Simulation summary

r²SCAN predicts that B2PAs in #115 (+3% shear strain between [100] and [001]) (remark: without LO-TO splitting) has a top zone-centre optical mode of 781 cm⁻¹. r²SCAN gives Ti2BN in #63 (+2.25% shear strain between [100] and [010]) a density of states N(E) averaged over approximately EF ± 0.2 eV of 0.344 states/eV per atom, an elastic strain energy of 2.225 meV/atom and a shear component of the stress tensor of 3.268 GPa. HSE06 predicts that LiRbTe in #216 has an enthalpy of formation of -0.89 eV per atom. r²SCAN predicts that ZrRh2Cu in #225 has a density of states N(E) averaged over approximately EF ± 0.2 eV of 0.824 states/eV per atom, an average electron speed at the Fermi level of 2.992 10⁵ m/s, a Drude plasma energy ħω_p averaged over directions of 4.412 eV and a ρ0λ averaged over transport directions of 10.58 10⁻¹⁶ Ω m². PBEsol gives Na3AuO in Pm-3m an enthalpy of formation of -0.76 eV per atom. optB88-vdW predicts that B6NP5 in #156 (remark: doubtful: it includes the strain energy of another functional's geometry) has an enthalpy of formation of -0.40 eV per atom. HSE06 predicts that Zn2CdHgS3Se in #6 has a crystal density of 5.473 g/cc, a ⟨dNN⟩ of 2.423 Å, a lattice parameter along the a axis of 6.647 Å, a unit-cell edge length b of 4.012 Å, a c-axis lattice parameter of 7.042 Å and a conventional unit cell angle β of 90.28 °. BEEF-vdW predicts that VGeS4 in #109 has a volume per atom of 19.7 Å^3/atom.